* monoclinic hafnium(IV) oxide (space group No. 14), Ni_i defect: DD-RSH-CAM (remark: a lower state may be missing; less sure for a partly filled d or f shell; the carriers may be the host's own; a charge may not be stable; this method missed its lab check) E(+4/+2) - E_VBM 0.82 eV, E_CBM - E(+4/+2) 5.96 eV
* single Ru adatom on monolayer h-BN: r2SCAN+rVV10 (remark: this method missed its lab check on metal adatoms) atomic adsorption energy with respect to the isolated atom (negative means binding) -0.889 eV
* single gas-phase pair of neutral Ir and Tl atoms, lowest electronic state found, the interaction energy over the bare nuclei's repulsion: scalar-relativistic r2SCAN (remark: not checked against measurements; lacks spin-orbit coupling, which matters here) interatomic screening function at 1.2 Å separation 0.00199, interatomic screening function at 1.3 Å separation 0.00140, interatomic screening function at 1.4 Å separation 0.000969, interatomic screening function at 1.5 Å separation 0.000663, interatomic screening function at 1.6 Å separation 0.000445, interatomic screening function at 1.8 Å separation 0.000181
* elemental silicon (space group No. 227), Si primary knock-on atom (PKA), bonded to 4 Si, 144-atom cell at 0 K, kicked along [0.83 -0.98 -1], 5° from pointing at a bonded neighbour, on a line that passes 0.2 Å from the Si atom 2.4 Å ahead, one trajectory after a recoil of 14.3 eV: PBEsol on r2SCAN geometries (remark: not checked against measurements) trajectory maximum of E_pot − E_pot(perfect crystal) 9.66 eV
* amorphous In-Zn-O with In:Zn = 1:2, Zn atom (neighbours O at 1.94, 1.94 and 1.99 Å; nearest metal Zn at 2.63 Å; 1.73 Å from the defect) at an O vacancy (charge +1; the missing O was bonded to 3 Zn; nearest metals Zn at 1.7 Å, Zn at 1.8 Å, Zn at 2.1 Å, Zn at 2.9 Å and Zn at 3.2 Å): LAK on r2SCAN geometries (remark: not checked against measurements; a learned potential made the glass; it may ionize in a larger cell; the isotropic part lacks core polarization; this form is never the stable one in HSE06) isotropic part of the ⁶⁷Zn hyperfine interaction 235 MHz, principal ⁶⁷Zn hyperfine coupling constant of smallest magnitude 223 MHz, ⁶⁷Zn hyperfine principal value (intermediate in magnitude) 224 MHz, ⁶⁷Zn hyperfine tensor eigenvalue of greatest magnitude 257 MHz
* a-InGaZnO4, O atom (bonded to 1 In, 1 Ga and 1 Zn; 3.02 Å from the defect) at interstitial H (charge -1; as H on metal; nearest metals Zn at 1.7 Å, In at 2.1 Å, Zn at 2.9 Å, Ga at 3.0 Å and In at 3.2 Å): DFT (r2SCAN) (remark: such values missed their lab check; a learned potential made the glass; usually not the lowest form at this charge; includes a lasting rearrangement of the glass) ¹⁷O quadrupolar coupling constant C_Q 4.79 MHz, asymmetry ηQ of the quadrupole coupling tensor 0.22
* gaseous Pt(OH), name: hydroxoplatinum: binary-encounter-Bethe (BEB) theory on Hartree-Fock orbitals with an ωB97M-V threshold (remark: not checked against measurements; Hartree-Fock's electronic state may differ from DFT's) total electron-impact ionization cross section at 10 eV 0.0646 Å², total electron-impact ionization cross section at 12 eV 0.405 Å², total electron-impact ionization cross section at 15 eV 1.46 Å², total electron-impact ionization cross section at 20 eV 3.23 Å², total electron-impact ionization cross section at 30 eV 5.60 Å², total electron-impact ionization cross section at 50 eV 7.53 Å²
* amorphous In-Ga-Zn oxide (In:Ga:Zn = 1:1:2), O atom (bonded to 2 In and 2 Zn; 2.57 Å from the defect) at an O vacancy (charge 0; the missing O was bonded to 1 In and 3 Zn; nearest metals In at 1.6 Å, Zn at 1.8 Å, Zn at 2.3 Å, Zn at 2.4 Å and Ga at 3.6 Å): DFT (r2SCAN) (remark: not checked against measurements; a learned potential made the glass; with the core hole its sign may differ) initial-state contribution to the O 1s binding energy shift from the average over O atoms in the defect-free film -0.10 eV, initial-state ΔBE(O 1s) vs. the same atom without the defect 0.09 eV